DFT results

| Crystal | Symmetry | Case | Theory | Remark | Result |
|---|---|---|---|---|---|
| Rh5Ni3 | I-4m2 | at the lattice parameters of Co5Ni3 | hybrid DFT (HSE06) | - | calculated bandgap energy 0.00 eV |
| HgZnSeTe | R3m | - | PET-OMat-S (machine-learned potential) | - | G_VRH 17.72 GPa; Hill Young's modulus E_H 46.51 GPa; C11 68.13 GPa; C12 28.40 GPa; C13 24.98 GPa; C33 78.50 GPa |
| Fe2Pt3Pd7 | C2/m | - | DFT (PBEsol) | - | shortest Pt nearest-neighbour distance 2.653 Å; longest center-to-vertex distance in the Pt coordination polyhedron 2.760 Å |
| PdCu2Al | P4/mmm | - | MACE-MPA-0 (machine-learned potential) | - | heat of formation -0.41 eV per atom |
| Cs3SbO4 | Imm2 | - | DFT (PBEsol) | - | heat of formation -1.60 eV per atom |
| Ge2Bi2S5 | P3m1 | P3m1 chemical order, 43% hetero-pairs | r2SCAN+rVV10 | - | E_rel (reference: P-3m1 ordering, 29% unlike pairs) 17.44 meV per atom |
| CoPd | Pmma | +3% equibiaxial strain in (001) | DFT (PBEsol) | - | m_L (most magnetic element) 0.107 μ_B; strain energy E_s 23.56 meV per atom; direction-averaged in-plane stress σ_ip (positive for tension) 9.346 GPa |
| La5CoSn | P4/mmm | -3.6% biaxial strain in the (001) plane | revTPSS | doubtful | average DOS within approximately ±0.2 eV of the Fermi level 1.154 states/eV per atom |